Simulation summary

| Formula | Symmetry | Case | Method | Remark | Result |
|---|---|---|---|---|---|
| Heusler MnFe$_{2}$Ga | - | - | DFT (PBEsol) | not the ground state; without LO-TO splitting | highest phonon wavenumber at q = 0 (without LO–TO splitting) 287 cm-1 |
| Pt1 W1 | #51 | - | HSE06 hybrid DFT | - | lowest ω$_{opt}$(Γ) (< 0 if imaginary) 91.87 cm-1 |
| MgCd | P4/mmm | on the lattice of PdCd | TM | - | density of states within about 0.2 eV of the Fermi energy 0.281 states/eV per atom |
| gallium monosulfide | #166 | - | PBEsol+D3(BJ) | - | lowest ω$_{opt}$(Γ) (< 0 if imaginary) 70.95 cm-1 |
| Cu1 Ge1 P1 Te1 | #160 | - | r2SCAN meta-GGA | - | average volume per atom 23 Å^3/atom |
| BaCoPtP2 | I-4m2 | on the lattice of BaCoNiP2 | r2SCAN meta-GGA | - | density of states within about 0.2 eV of the Fermi energy 0.574 states/eV per atom; spin polarization near E$_{F}$ 11.95 %; largest atomic spin magnetic moment 1.029 μB |
| Ag1 Lu3 O6 | #2 | - | HSE12 | - | average volume per atom 13 Å^3/atom |
| Pb3 Se1 Sn1 Te3 | #123 | +3% biaxial strain in the (001) plane | PET-OMat-S (machine-learned potential) | - | strain-induced change in total energy 17.65 meV atom⁻¹; average in-plane normal stress (+ tensile, − compressive) 2.631 GPa |
| MnPSe | Pmn21 | - | HSE06 hybrid DFT | - | calculated band-gap energy 0.7 eV |
| K2NiF4-type dibarium stannate | - | +1.6% biaxial strain in the (001) plane | r2SCAN meta-GGA | without LO-TO splitting | highest phonon wavenumber at q = 0 (without LO–TO splitting) 548 cm-1 |
| Ba1 N3 V1 | #63 | at 8 GPa | r2SCAN meta-GGA | - | density of states within about 0.2 eV of the Fermi energy 0.152 states/eV per atom |
| Hf1 Se2 Te2 Zr1 | #12 | -2.4% biaxial strain in the (100) plane, other dimensions held | r²SCAN+D3(BJ) | - | density of states within about 0.2 eV of the Fermi energy 0.138 states/eV per atom; strain-induced change in total energy 11.87 meV atom⁻¹; average in-plane normal stress (+ tensile, − compressive) -2.834 GPa |
| Ca2MoSeO8 | I-4 | - | r2SCAN meta-GGA | - | heat of formation -2.3 eV atom⁻¹ |
| Rb1 Se2 Ta1 | #187 | - | HSE06 hybrid DFT | - | calculated band-gap energy 1.0 eV |
| Ni2 Te1 | #63 | - | r²SCAN+rVV10 | without LO-TO splitting | highest phonon wavenumber at q = 0 (without LO–TO splitting) 278 cm-1 |
| Al1 Ga2 N4 Sc1 | #25 | - | r²SCAN+D3(BJ) | - | heat of formation -1.2 eV atom⁻¹ |